Calculated properties

1. ruthenium (101̄5) surface with adsorbed NH, surface cell area 1.35 nm²: r²SCAN+rVV10//rev-vdW-DF2 (remark: at best metastable in rev-vdW-DF2) mean reaction energy per adsorbate for forming the adlayer from NH₃(g) and H₂(g), at 15.5 nm⁻² 0.19 eV
2. CH₃C adlayer on the Si-terminated C54 TiSi₂(111) surface, surface cell area 1.36 nm²: r²SCAN+rVV10//rev-vdW-DF2 (remark: not checked against measurements; the surface itself rearranges; lies above a mixture of thinner and denser layers in rev-vdW-DF2) mean reaction energy per adsorbate for forming the adlayer from CH₄(g) and H₂(g), at 5.9 nm⁻² 2.16 eV
3. CH₃O* adlayer on Mo–Si-terminated tetragonal MoSi₂(110), surface cell area 1.25 nm²: r²SCAN+rVV10//rev-vdW-DF2 (remark: not checked against measurements; the surface itself rearranges; at best metastable in rev-vdW-DF2; may be far too high, as forms that rebuild the surface were set aside) average formation energy per adsorbate at a coverage of 11.2 nm⁻², relative to gas-phase CH₄, H₂O and H₂ 0.84 eV, average formation energy per adsorbate at a coverage of 12.8 nm⁻², relative to gas-phase CH₄, H₂O and H₂ 1.48 eV
4. molybdenum (321) surface with adsorbed NH₂, surface cell area 1.11 nm²: rev-vdW-DF2 mean reaction energy per adsorbate for forming the adlayer from NH₃(g) and H₂(g), at 0.9 nm⁻² -1.72 eV, mean reaction energy per adsorbate for forming the adlayer from NH₃(g) and H₂(g), at 3.6 nm⁻² -1.64 eV, mean reaction energy per adsorbate for forming the adlayer from NH₃(g) and H₂(g), at 5.4 nm⁻² -1.51 eV, mean reaction energy per adsorbate for forming the adlayer from NH₃(g) and H₂(g), at 7.2 nm⁻² -1.40 eV, mean reaction energy per adsorbate for forming the adlayer from NH₃(g) and H₂(g), at 9.0 nm⁻² -1.27 eV, mean reaction energy per adsorbate for forming the adlayer from NH₃(g) and H₂(g), at 10.8 nm⁻² -1.10 eV